Simulation summary

[HSE06+D3] C₁₆H₁₆N₂S₄ (space group P1̄), at 2 GPa: volume = 9.6 Å³/atom
[r2SCAN meta-GGA] Ac₂O₃ (space group P3̄m1), -1% biaxial strain in the (0001) plane: energy relative to the unstrained cell = 2.617 meV/atom, mean in-plane stress, positive in tension = -2.202 GPa
[r2SCAN meta-GGA] CaPtS3 (space group P63/mmc): energy of formation = -0.89 eV/atom
[HSE06 hybrid DFT] In₂Al₅P₆As (space group R3m): computed band gap = 1.94 eV